Calculated properties

Within G0W0@ωB97X-D3(BJ)//ωB97X-D3(BJ), gaseous Ru(EtCp)(CO)2 (name: dicarbonyl(ethylcyclopentadienyl)ruthenium) (remark: not checked against measurements) is found to have an ionisation energy of occupied level 19, counted from the highest, degenerate levels grouped of 15.5 eV, an ionisation energy of occupied level 20, counted from the highest, degenerate levels grouped of 15.7 eV, an ionisation energy of occupied level 21, counted from the highest, degenerate levels grouped of 15.7 eV, an ionisation energy of occupied level 22, counted from the highest, degenerate levels grouped of 17.2 eV, an ionisation energy of occupied level 23, counted from the highest, degenerate levels grouped of 18.1 eV and an ionisation energy of occupied level 24, counted from the highest, degenerate levels grouped of 18.2 eV.
Vanadium replacing Ti in rutile (titanium dioxide) (charge 0, spin 1/2, about C2v symmetry, nucleus: Ti with 6 O at 1.94 to 1.98 Å, 3.58 Å from the atom with the most spin, mean of 4 alike) was studied in r2SCAN on HSE06 geometries (remark: hardly checked against measurements for such a metal; its structure isn't quite that of the measured centre; in a test radical the isotropic part was over 25% off the all-electron value), where its isotropic part of the ⁴⁷Ti hyperfine tensor equals -2.81 MHz and its ⁴⁷Ti anisotropic hyperfine coupling b (A∥ = a + 2b) equals -0.34 MHz.